According to HSE06 on r²SCAN+rVV10 geometries, (Ga, Nb) co-doped monoclinic ZrO2 (P21/c) with 6.25% Ga and 6.25% Nb on the cation sites (zero pressure, one Zr28Ga2Nb2O64 SQS) (remark: not checked against measurements) has a highest occupied level relative to that of the polar Pca2_1 phase, aligned at the anions of 0.03 eV and a conduction-band offset relative to the polar Pca21 phase (anion-aligned) of -0.09 eV.